DFT results

With AM05, we obtain for neutral Si_Sn in orthorhombic SnSi₇ (space group Amm2, No. 38) (Sn-rich environment, 32 atoms per supercell) (remark: doubtful: it includes the strain energy of another functional's geometry) a formation energy of -0.73 eV.
Calculations on neutral V_N (site 2 of 2) in monoclinic Zr₅CN₄ (space group C2/m, No. 12) (pure-element reservoirs, 30-atom supercell) with DFT-PBEsol yield a formation energy of 3.45 eV.
With PET-OMat-S (machine-learned potential), we obtain for neutral Nᵢ in monoclinic Al₄GaYN₆ (space group Cm, No. 8) (pure-element reservoirs, 36-atom supercell) a formation energy of 2.95 eV.
With DFT-PBE, we obtain for neutral Hᵢ in orthorhombic Al₄PAs₃ (space group Amm2, No. 38) (pure-element reservoirs, 32-atom supercell) a formation energy of 1.85 eV.
Calculations on a neutral Se vacancy in Zn4S3Se (space group Amm2) (48-atom cell, from the pure elements) with r2SCAN+D3(BJ) yield a formation energy of 3.66 eV.
With DFT (LDA), we obtain for neutral Sc_Bi in hexagonal BiScO₂S (space group P6̄m2, No. 187) (pure-element reservoirs, 30-atom supercell) (remark: doubtful: it includes the strain energy of another functional's geometry) a formation energy of -5.71 eV.
With DFT-PBEsol, we obtain for neutral V_Sc in tetragonal AlScN₂ (space group P4/mmm, No. 123) (pure-element reservoirs, 32-atom supercell) a formation energy of 9.19 eV.
With DFT (r2SCAN), we obtain for neutral V_O (next to 1 Ge) in monoclinic Sn₂GeSiO₈ (space group C2, No. 5) (pure-element reservoirs, 24-atom supercell) a formation energy of 3.81 eV.
With PET-OMAD-S (machine-learned potential), we obtain for a neutral Hf vacancy (site 2 of 3) in ScHf3Al12 (space group P4mm) (32-atom cell, from the pure elements) a formation energy of 2.25 eV.
With DFT (LDA), we obtain for a neutral H interstitial in TiMoS3Se (space group P3m1) (24-atom cell, from the pure elements) a formation energy of -0.38 eV.
With PET-OMat-S (machine-learned potential), we obtain for neutral Cᵢ in rhombohedral Mo₂CB (space group R3̄m, No. 166) (pure-element reservoirs, 28-atom supercell) a formation energy of 1.41 eV.
With PBE+D3, we obtain for a neutral Ca vacancy in CaSi2 (space group P4332) (24-atom cell, Si-rich) (remark: doubtful: it includes the strain energy of another functional's geometry) a formation energy of 1.49 eV.